[LAK on r2SCAN geometries] amorphous phase of In-Ga-Zn-O with 2:1:3 cation stoichiometry, Ga atom (bonded to 5 O; 2.90 Å from the defect) at interstitial H (charge -1; as a hydroxyl; nearest metals Zn at 2.3 Å, In at 2.5 Å, Zn at 2.6 Å, In at 2.8 Å and In at 2.8 Å) (remark: such values missed their lab check; a learned potential made the glass; it may ionize in a larger cell; metals trap two of the electrons, and in HSE06 such forms are almost never as stable as charge +1): ⁷¹Ga quadrupole coupling C_Q (eQV_zz/h) = 17.2 MHz